First-principles data

| compound | system | functional | result |
|---|---|---|---|
| gaseous VO2F | name: fluorodioxovanadium | ωB97M-V without VV10//ωB97X-D3(BJ) | permanent dipole moment (PDM) 2.18 D |
| gaseous SnF2Cl | name: chlorodifluorotin | ωB97M-V without VV10//ωB97X-D3(BJ) | permanent dipole moment (PDM) 2.85 D |
| gaseous InMe | name: methylindium | ωB97M-V without VV10//ωB97X-D3(BJ) | permanent dipole moment (PDM) 0.13 D |
| gaseous SiCpCl2 | name: dichloro(cyclopentadienyl)silicon | ωB97M-V without VV10//ωB97X-D3(BJ) | permanent dipole moment (PDM) 1.74 D |
| an isolated pair of neutral Be and I atoms | lowest electronic state found, positive if the I end is positive | scalar-relativistic r²SCAN | net electric dipole at a pair distance of 0.125 Å 2.93 D; net electric dipole at a pair distance of 0.15 Å 2.96 D; net electric dipole at a pair distance of 0.2 Å 2.49 D; net electric dipole at a pair distance of 0.25 Å -2.77 D; net electric dipole at a pair distance of 0.35 Å 3.63 D; net electric dipole at a pair distance of 0.4 Å 3.80 D |
| pair of neutral Cr and Zr atoms in vacuum | positive sign corresponds to δ+ on Zr, lowest electronic state obtained | scalar-relativistic r²SCAN | net electric dipole at a pair distance of 2 Å 0.55 D |
| gaseous [In(iPr)3]2 | - | PBE0-D3(BJ) | dipole moment of the molecule, μ 0.02 D; energy of the highest-lying occupied molecular orbital -6.04 eV; calculated ε_LUMO − ε_HOMO 5.00 eV; E_ZPE 1462.7 kJ mol⁻¹; standard molar entropy S°_m(298 K) 847 J/(mol K); harmonic frequency of the strongest IR band 3004 cm-1 |
| gaseous IrH2Cp(CO) | - | ωB97X-D3(BJ) | electric dipole magnitude 3.24 D |